Within PBE+D3(BJ), ZrMo2O8 (space group P-3m1) (+1.5% biaxial strain in the (0001) plane) is found to have a static permittivity of 14.
Within GGA-PBE, ScAlB2N4 (space group Pm) (on the lattice of GaAlB2N4) is found to have a static permittivity of 15.
ZrGeO4 (space group I-4m2) (+3% biaxial strain in the (110) plane) was studied in DFT-LDA, where its static permittivity equals 12.
Within r²SCAN, AgI (space group F-43m, cubic) is found to have a static permittivity of 7. In the lab, AgI (F-43m) shows a static permittivity of 10 (sphalerite).